First-principles data

According to PBEsol+DMFT, Mn₃RuIn₄Sn₄ [P4] has a calculated band gap of 0.00 eV.
According to PET-OMat-S (machine-learned potential), Mg₃HgTeSe₃ [R3m] has an E_form of -0.90 eV/atom.
At the DFT-r2SCAN level, the neutral point defect V_In in Nb₅In [P4/mmm] (24 atoms/cell) shows a D(E) averaged from about 0.4 eV below to about 0.4 eV above E_F of 0.892 states/eV per atom.
At the TM level, the (001) facet of Ti₄VN₄ [I4/m] (8.4-Å-thick slab) shows a work function Φ of 3.17 eV.
According to DFT-PBEsol, RuAl6Si2 [P-62m] has a lowest ω_opt(Γ) (< 0 if imaginary) of 134.1 1/cm.
According to r²SCAN+D3(BJ), VTeSe4 [C2/m] has a D(E) averaged from about 0.2 eV below to about 0.2 eV above E_F of 0.235 states/eV per atom, a near-E_F spin polarization of 55.03 % and a maximum atom-resolved spin moment of 1.536 μ_B.
According to DFT-r2SCAN, the (110) facet of In₃SnBi [C2/m] (8.3-Å-thick slab) has a D(E) averaged from about 0.2 eV below to about 0.2 eV above E_F of 0.364 states/eV per atom.
At the DFT-HSE06 level, the (001) facet of MgS₂ [Pa-3] (6.1-Å-thick slab) shows a calculated E_g (direct) of 3.816 eV.
At the DFT-PBEsol level, the (11-20) facet of In₃Te₂ [R-3m] (4.3-Å-thick slab) (remark: doubtful) shows a D(E) averaged from about 0.2 eV below to about 0.2 eV above E_F of 0.281 states/eV per atom.
According to DFT-HSE06, the (110) facet of MgCdSSe [P4/mmm] (16.3-Å-thick slab) has a surface formation energy of 0.22 J/m2.
At the WC level, the point defect Si_Bi (5-fold site) in BaRhPdBi₂ [P-1] (1 out of 12) shows a D(E) averaged from about 0.4 eV below to about 0.4 eV above E_F of 0.604 states/eV per atom.
According to DFT-HSE06, the point defect Pb_Cu (site 2 of 2) in famatinite Cu₃SbS₄ [I-42m] (1 out of 12) (remark: doubtful: a missing or small moment may come from starting with too little spin, or none) has a D(E) averaged from about 0.4 eV below to about 0.4 eV above E_F of 0.183 states/eV per atom.